Simulation summary

Task: estimate the r²SCAN result for GdY2Zn3 (P4/mmm).
Answer: density 6.45 g cm⁻³, ΔE vs. competing phases 1 meV atom⁻¹, cohesive energy (E$_{coh}$) 3.15 eV per atom and density of states at the Fermi level 0.78 per eV per atom

Task: estimate the r²SCAN+rVV10 result for LaLuTe$_{3}$ (Fddd).
Answer: density 6.42 g cm⁻³, ΔE vs. competing phases 82 meV atom⁻¹ and cohesive energy (E$_{coh}$) 4.91 eV per atom

Task: estimate the r²SCAN result for LiBa$_{3}$Pd$_{6}$Ag$_{2}$ (R$\bar{3}$m) (spin polarisation off).
Answer: density 8.37 g cm⁻³, cohesive energy (E$_{coh}$) 3.65 eV per atom and density of states at the Fermi level 0.25 per eV per atom

Q: What does vdW-DF-cx give for defect chalcopyrite HgAl$_{2}$Se$_{4}$?
A: The density is 5.33 g cm⁻³ and the ΔE vs. competing phases is -14 meV atom⁻¹.
Measurements on HgAl2Se4 (spinel, Fd-3m) find a density of 6.06 g/cm³ (metastable high-pressure phase, X-ray density).

Q: What does r²SCAN give for ThNi2Sb2 (P4/nmm)?
A: The density is 9.97 g cm⁻³, the ΔE vs. competing phases is 106 meV atom⁻¹, the cohesive energy (E$_{coh}$) is 4.67 eV per atom and the density of states at the Fermi level is 0.41 per eV per atom.

Q: What does r²SCAN give for NdNiBN (P4/nmm)?
A: The density is 7.63 g cm⁻³, the ΔE vs. competing phases is -30 meV atom⁻¹ and the density of states at the Fermi level is 0.37 per eV per atom.

Task: estimate the r²SCAN+rVV10 result for Pb$_{2}$SiO$_{5}$ (C2/c).
Answer: density 7.86 g cm⁻³, ΔE vs. competing phases 40 meV atom⁻¹ and cohesive energy (E$_{coh}$) 5.01 eV per atom

Q: What does GGA-PBE give for chalcostibite CuSbS2 (Pnma)?
A: The density is 4.86 g cm⁻³, the ΔE vs. competing phases is -14 meV atom⁻¹ and the cohesive energy (E$_{coh}$) is 3.34 eV per atom.
Experimentally, it has a density of 4.959 g/cm³ (chalcostibite, natural mineral, specific gravity).

Task: estimate the r²SCAN+rVV10 result for CsPd$_{3}$Bi$_{2}$ (I4mm).
Answer: density 9.14 g cm⁻³, ΔE vs. competing phases 93 meV atom⁻¹, cohesive energy (E$_{coh}$) 3.48 eV per atom and density of states at the Fermi level 0.72 per eV per atom

Q: What does r²SCAN give for Bi$_{2}$MgS$_{4}$ (C2/m)?
A: The density is 5.13 g cm⁻³, the ΔE vs. competing phases is 9 meV atom⁻¹ and the cohesive energy (E$_{coh}$) is 3.35 eV per atom.

Q: What does r²SCAN give for HgAlF$_{5}$ (C2/c)?
A: The density is 5.83 g cm⁻³, the ΔE vs. competing phases is 42 meV atom⁻¹ and the cohesive energy (E$_{coh}$) is 4.07 eV per atom.

Task: estimate the r²SCAN result for CsAcMo$_{2}$O$_{8}$ (I4/m).
Answer: density 5.13 g cm⁻³, ΔE vs. competing phases 6 meV atom⁻¹ and cohesive energy (E$_{coh}$) 5.80 eV per atom

Task: estimate the r²SCAN result for Rb$_{4}$CdO$_{3}$ (Cc).
Answer: density 4.16 g cm⁻³ and cohesive energy (E$_{coh}$) 2.75 eV per atom

Task: estimate the r²SCAN+rVV10 result for GdSeBr (Pmmn).
Answer: density 5.59 g cm⁻³, ΔE vs. competing phases 19 meV atom⁻¹ and cohesive energy (E$_{coh}$) 4.95 eV per atom

Q: What does r²SCAN+rVV10 give for TlPbI$_{3}$ (Cmcm)?
A: The density is 6.48 g cm⁻³, the ΔE vs. competing phases is -1 meV atom⁻¹ and the cohesive energy (E$_{coh}$) is 2.70 eV per atom.
In experiments on it, the density is 6.6 g/cm³ (measured density).

Q: What does r²SCAN give for Hf2Al5 (Cmcm)?
A: The density is 6.82 g cm⁻³, the ΔE vs. competing phases is 29 meV atom⁻¹, the cohesive energy (E$_{coh}$) is 4.82 eV per atom and the density of states at the Fermi level is 0.32 per eV per atom.